DFT results

With HSE06 hybrid DFT, we obtain for Sr$_{5}$Ga$_{6}$O$_{14}$(010) surface [P2$_{1}$/c] (terminated by a half layer of Sr$_{2}$Ga$_{2}$O$_{4}$, with O beneath, from the bulk band edges) an E$_{vac}$ − E$_{CBM}$ of 1.85 eV.

Calculations on CdAl$_{4}$As$_{4}$Se(01$\bar{1}$20) surface [R3m] (Se-terminated, with CdAl$_{4}$As$_{4}$ beneath, from the bulk band edges) with r2SCAN meta-GGA yield an E$_{vac}$ − E$_{CBM}$ of 3.79 eV.

With r2SCAN meta-GGA, we obtain for CuGeO3 [R-3] a shortest Ge–O bond length of 1.74 Å and a shortest Cu–O bond length of 1.91 Å.

With r²SCAN+rVV10, we obtain for the (110) surface of Ag2InGaTe2Se2 [C2] (ending in Ag over Te, from the bulk band edges) an E$_{vac}$ − E$_{CBM}$ of 4.65 eV.

With HSE06 hybrid DFT, we obtain for C on Si's site next to O on N's site in beta-Si3N4 [P63/m] (remark: shallow levels aren't counted) a highest stable charge state of 1 e.

With HSE06 hybrid DFT, we obtain for a Mg atom occupying a Ga lattice site in ordered Ga$_{0.2}$Al$_{0.8}$Sb [Imm2] an ε(0/−) − E$_{v}$ of 0.03 eV and an E$_{c}$ − ε(0/−) of 1.57 eV.

Calculations on γ-manganese dioxide(001) surface [C2/m] (O-terminated, with O and Mn beneath, from the bulk band edges) with r²SCAN+U yield an E$_{vac}$ − E$_{CBM}$ of 6.73 eV. Experimentally, MnO2 (β, P42/mnm) has an electron affinity of 5.29 eV (pyrolytic, n-type, high vacuum after heat treatment).

Calculations on the (001) surface of K(H$_{2}$SO$_{4}$)(HSO$_{4}$) [P2$_{1}$/c] (H-terminated, with O (out of KO$_{2}$), a half layer of S$_{2}$O$_{2}$, 2 O, H, O, H, O, O, S, KO (out of KO$_{2}$) and H beneath, from the bulk band edges) with HSE06 hybrid DFT yield an ionization energy of 8.25 eV.